- amorphous In-Ga-Zn-O (In:Ga:Zn = 3:1:2), Zn atom (bonded to 4 O; 2.90 Å from the defect) at interstitial H (charge -1; as H on metal; nearest metals In at 1.7 Å, Ga at 1.9 Å, Zn at 2.9 Å, Ga at 3.0 Å and Ga at 3.2 Å): LAK on r2SCAN geometries (remark: such values missed their lab check; a learned potential made the glass; usually not the lowest form at this charge) QCC C_Q for Zn-67 22.0 MHz